First-principles data

According to an optimally tuned hybrid (PBE-based, with a spin-orbit correction), BaBe2(BO3)2 (Fddd) has a calculated smallest vertical gap minus fundamental gap at the optimally tuned hybrid level of 0.15 eV. At the an optimally tuned hybrid (PBE-based, with a spin-orbit correction) level, cubic magnesium hexafluorozirconate shows a calculated smallest vertical gap minus fundamental gap at the optimally tuned hybrid level of 0.00 eV. At the an optimally tuned hybrid (PBE-based) level, Ca2NF (Fd-3m) shows a calculated smallest vertical gap minus fundamental gap at the optimally tuned hybrid level of 0.00 eV, a tuned fraction of short-range exact exchange of 20.3 % and a Wannier spread Ω of the orbital used for tuning of 2.00 Å². At the an optimally tuned hybrid (PBE-based) level, low kalsilite (AlKSiO₄) shows a calculated smallest vertical gap minus fundamental gap at the optimally tuned hybrid level of 0.09 eV, a tuned fraction of short-range exact exchange of 38.0 % and a Wannier spread Ω of the orbital used for tuning of 1.43 Å². At the an optimally tuned hybrid (PBE-based, with a spin-orbit correction) level, InCu₂NaI₆ (#5) shows a calculated smallest vertical gap minus fundamental gap at the optimally tuned hybrid level of 0.00 eV. According to an optimally tuned hybrid (PBE-based, with a spin-orbit correction), delafossite copper gallium oxide has a calculated smallest vertical gap minus fundamental gap at the optimally tuned hybrid level of 1.36 eV. At the an optimally tuned hybrid (PBE-based, with a spin-orbit correction) level, scheelite-type BaWO4 (I41/a) shows a calculated smallest vertical gap minus fundamental gap at the optimally tuned hybrid level of 0.06 eV. According to an optimally tuned hybrid (PBE-based, with a spin-orbit correction), Sr₂SiS₄ (#40) has a calculated smallest vertical gap minus fundamental gap at the optimally tuned hybrid level of 0.00 eV. At the an optimally tuned hybrid (PBE-based, with a spin-orbit correction) level, HgSrF₄ (#141) shows a calculated smallest vertical gap minus fundamental gap at the optimally tuned hybrid level of 0.00 eV. At the an optimally tuned hybrid (PBE-based) level, CaTiB₂O₆ (#148) shows a calculated smallest vertical gap minus fundamental gap at the optimally tuned hybrid level of 0.00 eV, a tuned fraction of short-range exact exchange of 30.1 % and a Wannier spread Ω of the orbital used for tuning of 0.94 Å². At the an optimally tuned hybrid (PBE-based, with a spin-orbit correction) level, AgRbO₂ (#63) shows a calculated smallest vertical gap minus fundamental gap at the optimally tuned hybrid level of 0.42 eV. At the an optimally tuned hybrid (PBE-based, with a spin-orbit correction) level, Ba3BiO3Br3 (R3m) shows a calculated smallest vertical gap minus fundamental gap at the optimally tuned hybrid level of 0.14 eV. According to an optimally tuned hybrid (PBE-based, with a spin-orbit correction), AlCsH₂ (#63) has a calculated smallest vertical gap minus fundamental gap at the optimally tuned hybrid level of 0.00 eV. At the an optimally tuned hybrid (PBE-based, with a spin-orbit correction) level, wolframite indium tantalate (#13) shows a calculated smallest vertical gap minus fundamental gap at the optimally tuned hybrid level of 0.19 eV. At the an optimally tuned hybrid (PBE-based, with a spin-orbit correction) level, perovskite cesium calcium fluoride shows a calculated smallest vertical gap minus fundamental gap at the optimally tuned hybrid level of 0.00 eV. According to an optimally tuned hybrid (PBE-based, with a spin-orbit correction), lutetium oxychloride (#166) has a calculated smallest vertical gap minus fundamental gap at the optimally tuned hybrid level of 0.23 eV. According to an optimally tuned hybrid (PBE-based, with a spin-orbit correction), orpiment (As2S3) (P21/c) has a calculated smallest vertical gap minus fundamental gap at the optimally tuned hybrid level of 0.25 eV. At the an optimally tuned hybrid (PBE-based, with a spin-orbit correction) level, Mg2HfTiO6 (R3) shows a calculated smallest vertical gap minus fundamental gap at the optimally tuned hybrid level of 0.03 eV. According to an optimally tuned hybrid (PBE-based, with a spin-orbit correction), α-cadmium sulfate (#31) has a calculated smallest vertical gap minus fundamental gap at the optimally tuned hybrid level of 0.31 eV. At the an optimally tuned hybrid (PBE-based, with a spin-orbit correction) level, rock salt cadmium sulfide (#225) shows a calculated smallest vertical gap minus fundamental gap at the optimally tuned hybrid level of 1.74 eV. According to an optimally tuned hybrid (PBE-based, with a spin-orbit correction), ZrCaTeO₆ (#149) has a calculated smallest vertical gap minus fundamental gap at the optimally tuned hybrid level of 0.20 eV. According to an optimally tuned hybrid (PBE-based, with a spin-orbit correction), potassium molybdate (#227) has a calculated smallest vertical gap minus fundamental gap at the optimally tuned hybrid level of 0.04 eV. At the an optimally tuned hybrid (PBE-based) level, anatase titanium dioxide (#141) shows a calculated smallest vertical gap minus fundamental gap at the optimally tuned hybrid level of 0.34 eV, a tuned fraction of short-range exact exchange of 20.7 % and a Wannier spread Ω of the orbital used for tuning of 1.12 Å². At the an optimally tuned hybrid (PBE-based, with a spin-orbit correction) level, ZnMg₄CaP₄ (#156) shows a calculated smallest vertical gap minus fundamental gap at the optimally tuned hybrid level of 0.46 eV.